crystal; symmetry; case; method; remark; result
ZrMoC2; R-3m; -3.6% uniaxial strain along [0001], other dimensions held; PBE; -; "DOS within ~0.2 eV of E_F 0.345 states/eV per atom; mean Fermi speed 4.851 10⁵ m/s; total energy per atom referenced to zero strain 25.62 meV atom⁻¹; uniaxial stress (+ tensile, − compressive) -19.89 GPa"
cubic perovskite CsPbF₃; -; +1.5% strain applied along the [001] axis; LDA; -; average electron effective mass 0.42 mₑ
CdSnO2; P4/nmm; at 1.5 GPa; PBE+D3(BJ); -; average electron effective mass 0.62 mₑ
Cu₂PbSnTe₄; I4̄, No. 82; (100)-plane biaxial strain: +0.8%; SevenNet-0 (machine-learned potential); -; "total energy per atom referenced to zero strain 0.326 meV atom⁻¹; average of the two in-plane principal stresses (tension taken as positive) 0.197 GPa"
NbMnBC; Pnma, No. 62; -; PBE; -; maximum local spin moment 0.000 μB
tetragonal SrSnO3; I4/mcm; -; PBEsol; -; energy relative to the Pm3̄m phase -35.14 meV atom⁻¹
Cr₄N₃; I4/mmm, No. 139; -; PBEsol; doubtful; cell volume per atom 8.9 Å³/atom
Sc₂V; P6̄m2, No. 187; -; SevenNet-0 (machine-learned potential); -; "elastic stiffness c44 10.72 GPa; Hill-averaged Poisson ratio 0.379; longitudinal sound speed in the polycrystalline material 4.514 km/s; S-wave velocity of the polycrystalline material 1.990 km/s; Debye temperature (elastic) 245.0 K"